r2SCAN run on non-crystalline InGaZnO4, Zn atom (bonded to 4 O at 1.88 to 2.02 Å), defect-free, quenched sample 3 (remark: such values missed their lab check; a learned potential made the glass) finished: quadrupole coupling C_Q of ⁶⁷Zn = 18.4 MHz, field-gradient asymmetry η = 0.38